vdW-DF3-opt2 gives VMo2W3 (P4/mmm) (on the lattice of VNb2W3) a theoretical band gap of 0.00 eV. DFT (LDA) gives theta-Al2O3 (C2/m) (-2% biaxial strain in the (001) plane) a theoretical band gap of 4.97 eV. In the lab, unstrained Al2O3 (θ, C2/m) shows a band gap of 7.4 eV.